Computed values

We ran r2SCAN+SOC on HfZr2As4 (I-42d) and found that its DOS near E_F (about ±0.4 eV) is 0.194 states/eV per atom and its alloy formation enthalpy from the I-43d parent compounds Hf3As4 and Zr3As4 is -0.444 meV atom⁻¹.